| crystal | symmetry | method | result |
|---|---|---|---|
| Li3NbO4 | I-43m | DD-RSH-CAM with spin-orbit coupling | calculated bandgap difference (lowest direct − fundamental, DD-RSH-CAM) 0.00 eV |
| triclinic Rb₂AgAsS₄ | P1̄ | r2SCAN | density 3.50 g/cm^3; energy relative to competing phases -3 meV/atom; E_coh 3.15 eV atom⁻¹ |
| orthorhombic Mg₃Te₂Se | Cmc2₁ | r2SCAN+rVV10 | modulus of elasticity in shear 14 GPa; elastic modulus 38 GPa |
| Y3Cu4W8SbO32 | C2 | HSE06 | calculated band-gap energy 2.4 eV |
| PbGe(BO3)2 | R-3 | r2SCAN for the defects, against the other code's G0W0 band edges | p-type doping limit above the G0W0 VBM 1.78 eV |
| tetragonal Mo₅Si₃(100) surface | - | r2SCAN | surface energy γ 2.5 J/m² |
| Mg5SeS4 | R-3m | a fit to the RPA's screening (on r2SCAN's bands) | screening parameter μ 1.27 Å⁻¹ |
| tetragonal TaPd₆Ag | P4/mmm | r2SCAN | formation energy -0.3 eV atom⁻¹ |
| tetragonal Ba₂ThS₆ | P4₂/nmc | r2SCAN | modulus of elasticity in shear 13 GPa; elastic modulus 35 GPa |
| rhombohedral MgHfO₃(0001) surface | R3̄ | r2SCAN+rVV10 | ionisation energy 6.1 eV |
| tetragonal KTlGeTe₅ | I4/mcm | r2SCAN+rVV10 | modulus of elasticity in shear 13 GPa; elastic modulus 33 GPa |
| orthorhombic TbIrGa₃(102) surface | Pnma | r2SCAN | work function Φ 3.6 eV |